Computed values

When tetragonal Al2La4O (space group I4/mmm) (keeping the La4Ga2O lattice) is calculated with DFT (PBEsol), the density of states within about 0.2 eV of the Fermi level is 0.948 states/eV per atom.
We ran hybrid DFT (HSE06) on rhombohedral La2O6PbSr (space group R-3) (keeping the CaLa2PbO6 lattice) and found that its onset of strong absorption (10 per μm) is 5.295 eV, its reflectance at 589 nm is 10.83 %, its refractive index at 589 nm is 1.981, its extinction coefficient at 589 nm is 0.000, its refractive index at 193 nm is 2.229 and its extinction coefficient at 193 nm is 0.303.
When orthorhombic ordered Mg0.5Hg0.5Te (space group Pmn21) (+1.5% strain along [010], no Poisson relaxation) is calculated with TPSSh, the calculated smallest direct gap is 1.227 eV.
When rhombohedral C2Ge2Si3 (space group R3m) (3 GPa) is calculated with GFN1-xTB (tight binding), the density of states within about 0.4 eV of the Fermi level is 0.140 states/eV per atom.